Task: estimate the spin-polarized r²SCAN+rVV10 on geometries relaxed without spin result for a tetragonal BaTiO3(001) thin film (space group P4mm) with palladium (001) top and bottom electrodes shorted together (17 cation planes thick, ending in BaO, fcc Pd strained to fit the film, abrupt single-domain model) (remark: the same calculation in r2SCAN+rVV10 missed its lab check; includes any change in the interface's bonding).
Answer: ferroelectric modulation of the electron barrier height (polarisation away from minus towards the electrode) 0.33 eV

Task: estimate the LAK on r²SCAN geometries result for an O atom (bonded to 1 In, 1 Ga and 1 Zn; 2.93 Å from the defect) at interstitial H (charge -1; as H on metal; nearest metals Zn at 1.6 Å, Zn at 1.7 Å, In at 2.6 Å, Ga at 2.9 Å and Zn at 3.2 Å) in amorphous mixed oxide of indium, gallium and zinc in the atomic proportions 2:1:1 (remark: such values missed their lab check; a learned potential made the glass; usually not the lowest form at this charge; includes a lasting rearrangement of the glass).
Answer: ¹⁷O NMR quadrupolar coupling parameter C_Q -2.10 MHz

Task: estimate the DD-PBE0 result for V_O in amorphous In-Zn-O (In:Zn = 1:3 at. ratio) (realization no. 2 of the 153-atom cell, electron chemical potential at the CBM, atomic reference ½O2) (remark: a learned potential made the glass; not checked against measurements).
Answer: minimum formation energy among the sites for charge +2 2.24 eV and minimum formation energy among the sites for charge 0 2.69 eV

Q: What does r²SCAN-D4/SMD//B3LYP-D4 give for the aqueous cleavage of the Si-O bond of Si(OH)3-OH by water (helped by H3PO4) (with 3 extra explicit water molecules and 1 M etchant, via an associative route) (remark: this method missed its lab check; in ωB97M-V/SMD it lies below a neighboring minimum, so is no barrier from that side)?
A: The ΔG(separated reactants → TS1) for Si-O formation with 2 H transfers at 25 °C is 64.1 kJ/mol, the Gibbs free energy change from the isolated reactants to the second transition state (hydrogen transfer) at 25 °C is 62.3 kJ/mol and the TS3 free energy vs. free reactants (Si-O bond rupture, 25 °C) is 61.6 kJ/mol.